Compound, Symmetry, Functional, Energy of mixing from Sc3YN4 and In3YN4 in the P21/m structure [meV/atom]
Sc3In3Y2N8, Pm, r2SCAN meta-GGA, 33.95
monoclinic ScIn5Y2N8, Pm, DFT (PBEsol), 17.67